Simulation summary

Q: What does GGA-PBEsol give for Fe5CoPd4 [Cmmm] (remark: doubtful)?
A: The average DOS within approximately ±0.2 eV of the Fermi level is 0.751 states/eV per atom and the spin polarization near the Fermi level is -63.56 %.

Task: estimate the r²SCAN result for Ir7Al3 [No. 12].
Answer: average DOS within approximately ±0.2 eV of the Fermi level 0.478 states/eV per atom